First-principles data

C5Bi4 [R3c] | rVV10 | enthalpy of formation: 1.41 eV atom⁻¹
ZnCd2S3 [Cmc2_1] | DFT (r2SCAN) | enthalpy of formation: -0.88 eV atom⁻¹